Computed values

crystal & symmetry & functional & shear modulus μ [GPa] & modulus of elasticity [GPa] \\
\hline
SnGaCa & P6$_3$/mmc & r2SCAN & 33 & 81 \\
InBiO$_2$ & P6$_3$/mmc & r2SCAN & 42 & 114 \\
Zr$_4$BN$_3$ & Cmmm & r2SCAN & 163 & 397 \\
Ta$_2$SrKO$_6$ & P4/mmm & r²SCAN+rVV10 & 118 & 299 \\
β-dialuminum tritelluride & P2$_1$/c & r²SCAN+rVV10 & 11 & 27 \\
Bi$_2$TeSe$_2$ & R3m & r²SCAN+rVV10 & 20 & 49 \\
Ca$_3$InV$_4$P$_8$O$_{32}$ & Cm & r²SCAN+U & 58 & 144 \\
Bi2Mg4O9 & P-3c1 & r²SCAN+rVV10 & 78 & 198 \\
SnCd$_2$SiN$_4$ & Pmn2$_1$ & r2SCAN & 65 & 172 \\
CuPbO$_2$Cl & Cmcm & r²SCAN+rVV10 & 23 & 61 \\
NaCl-type tin monoarsenide & - & r²SCAN+rVV10 & 44 & 111 \\
HoCuPb & P63/mmc & r2SCAN & 42 & 106 \\
IrCu$_2$O$_5$ & C2/c & r2SCAN & 59 & 157 \\
NaZnP & P63/mmc & r2SCAN & 32 & 78 \\
CuBa$_2$O$_2$Cl & R-3m & r2SCAN & 16 & 42 \\
AgIr$_{17}$Mg$_{36}$ & P4/mmm & r2SCAN & 53 & 130 \\